DFT results

Crystal	System	Theory	Remark	Result
interstitial oxygen in amorphous indium gallium zinc oxide (In:Ga:Zn = 3:1:2)	mean over sites	HSE06 (relaxed in HSE06)	a learned potential made the glass; not checked against measurements, and a related check on crystals missed	transition level below conduction band (0/-1) 0.30 eV; transition level below conduction band (-1/-2) 1.20 eV; transition level above valence band (0/-2) 1.50 eV; transition level above valence band (0/-1) 1.95 eV; transition level above valence band (-1/-2) 1.05 eV
interstitial oxygen in amorphous In₂O₃	at a site where it rests at charge 0 as a peroxide ion, with O bonded to In at 2.22 Å, In at 2.28 Å, In at 2.34 Å, and O bonded to In at 2.15 Å, In at 2.51 Å	HISS	a learned potential made the glass; not checked against measurements, and a related check on crystals missed; a single hole may be bound too weakly; one site in one model	transition level below conduction band (0/-1) 0.81 eV; transition level below conduction band (-1/-2) 1.08 eV; transition level above valence band (0/-1) 2.08 eV; transition level above valence band (-1/-2) 1.80 eV
single N-for-O substitution in an amorphous oxide with cation composition In:Ga:Zn = 1:4:1	at an O site originally bonded to Zn at 1.96 Å, Zn at 1.98 Å, Ga at 2.02 Å, In at 2.17 Å	HISS	a learned potential made the glass; not checked against measurements, and a related check on crystals missed; one site in one model; includes a lasting rearrangement of the glass	transition level below conduction band (+1/-1) 1.45 eV; transition level above valence band (+1/-1) 2.49 eV
Cl on O's site in amorphous In-Ga oxide (In:Ga = 1:5)	at an O site originally bonded to Ga at 1.84 Å, Ga at 1.84 Å, Ga at 1.92 Å	DD-PBE0	a learned potential made the glass; not checked against measurements; one site in one model; includes a lasting rearrangement of the glass	transition level below conduction band (+1/-1) 0.52 eV